First-principles data

HSE06 gives the (100) surface plane of thallium gallium diselenide [I4/mcm] (slab thickness = 15.9 Å) a calculated band gap of 1.3 eV. In experiments on bulk TlGaSe2 (monoclinic, C2/c), the band gap is 1.95 eV (indirect).

WC predicts that the (110) surface plane of MoIr2Al [P4/mmm] (slab thickness = 8.0 Å) has a calculated band gap of 0.0 eV.

HSE06 gives the (10-10) surface plane of La2Zn3Al6 [P-62m] (slab thickness = 13.4 Å) a calculated band gap of 0.0 eV.

r2SCAN predicts that the (10-10) surface plane of cadmium(II) oxide [P63/m] (slab thickness = 4.9 Å) (remark: doubtful: the gap is so narrow that the bands may be crossed or inverted) has a calculated band gap of 0.0 eV. In the lab, bulk CdO (Fm-3m) shows an optical gap of 2.1 eV (mostly optical data, may exceed electronic gap).

HSE12 gives PdTeI [P42/mmc] a calculated band gap of 0.0 eV.

HSE06 predicts that the (001) surface plane of NbPtSi [Pnma] (slab thickness = 3.7 Å) has a calculated band gap of 0.0 eV.

HISS predicts that the (10-10) surface of ScPdP [P-62m] (17.0 Å film) has a calculated band gap of 0.0 eV.

HSE06+D3 predicts that a nanosheet of YHSe2 [P21/m] (2 monolayers) has a calculated band gap of 2.7 eV.

SCAN+rVV10 predicts that CaIrGa6 [P4/mmm] has a calculated band gap of 0.0 eV.

r2SCAN+D3(BJ)-ATM+SOC predicts that the (110) surface plane of YRhPdIn [F-43m] (slab thickness = 9.4 Å) has a calculated band gap of 0.0 eV.

GAM gives ZrNbTa2Ge2 [P4mm] a calculated band gap of 0.0 eV.

HSE06 gives Zr5In3 [Fmmm] a calculated band gap of 0.0 eV.

r2SCAN gives the (110) surface plane of ScAu2Zn [Fm-3m] (slab thickness = 6.9 Å) a calculated band gap of 0.0 eV.

HSEsol predicts that the (001) surface plane of VMo11 [Immm] (slab thickness = 13.2 Å) has a calculated band gap of 0.0 eV.

HSE06 gives the (001) surface plane of barium titanium oxide [C2/c] (slab thickness = 8.9 Å) a calculated band gap of 5.2 eV. As measured, BaTiO3 (P4mm) has a band gap of 3.2 eV (undoped).

r2SCAN gives the (110) surface plane of Ta3W4Cr [P4/mmm] (slab thickness = 6.7 Å) a calculated band gap of 0.0 eV.